crystal & symmetry & case & method & remark & result \\
\hline
CdSrF2I2 & No. 166 & - & PBEsol & - & formation energy -2.24 eV per atom \\
CdSiO3 & No. 15 & under 2 GPa & PBE & - & enthalpy relative to the Pmn21 structure -218.6 meV/atom \\
PtNi3Si4 & Pm & on the lattice of PtNi3Ge4 & PBE & - & mean distance to the nearest neighbour 2.384 Å \\
InAl3O6 & No. 8 & - & MACE-MPA-0 (machine-learned potential) & - & volume 10.7 Å³ per atom \\
In2GaAlO6 & Cm & - & vdW-DF-cx & doubtful & hole mass (harmonic mean over directions) 2.093 m_e \\
In2GaAlSe6 & No. 187 & - & PBEsol & - & bulk modulus 64 GPa \\
GaInBAs3 & No. 186 & - & LDA & doubtful: it includes the strain energy of another functional's geometry & formation energy 0.24 eV per atom \\
GeSi4C & P3m1 & - & GFN1-xTB (tight binding) & - & volume 18.6 Å³ per atom \\